Computed values

* an As vacancy near the interface of pseudomorphic Al0.25Ga0.75As on GaAs(001), 0.7 Å into the GaAs from interface 1, at a site bonded to 4 Ga: TASK (remark: one site in one model; shallow levels aren't counted; the defect moves or rebonds away from this site) stable charge with the Fermi level at the VBM of GaAs 1 e, stable charge with the Fermi level at the CBM of GaAs -3 e
* an As vacancy with added F near the interface of Al2O3 on Ga-terminated GaAs(001), 1.7 Å into the GaAs from interface 1, the upper cation-terminated (001) face of GaAs against Al2O3: TASK (remark: one site in one model; shallow levels aren't counted; includes a wider rearrangement of the stack; its depth differs with its charge) stable charge with the Fermi level at the VBM of GaAs 2 e, stable charge with the Fermi level at the CBM of GaAs -2 e
* •As≡Ga3 dangling bond with an added H, near the interface of HfO2 on GaAs(110), 1.1 Å into the GaAs from interface 2, the lower (110) face of GaAs against HfO2: TASK (remark: one site in one model; shallow levels aren't counted; a lower structure may be missing; a nearby site is lower; a lower state of another sort isn't counted; includes a wider rearrangement of the stack; its depth differs with its charge) stable charge with the Fermi level at the VBM of GaAs 0.00 e, stable charge with the Fermi level at the CBM of GaAs -2 e